{"compound": "cubic MgSc3N (magnesium scandium nitride)", "space_group": "Pm-3m, no. 221", "method": "PET-OMat-S (machine-learned potential)", "average volume per atom [Å3/atom]": 18.5}
{"compound": "tetragonal SrMgAl3 intermetallic", "space_group": "I-4m2, no. 119", "method": "HSE12", "lowest optical phonon frequency at Γ (imaginary shown as negative) [cm-1]": 121.0}
{"compound": "tetragonal Cs2Rb2OIBr", "space_group": "I4mm, no. 107", "method": "SevenNet-0 (machine-learned potential)", "formation energy [eV per atom]": -1.46}
{"compound": "rhombohedral Ga2Al5P4Sb3", "space_group": "R3m, no. 160", "method": "DFT (r2SCAN)", "lowest optical phonon frequency at Γ (imaginary shown as negative) [cm-1]": 36.32}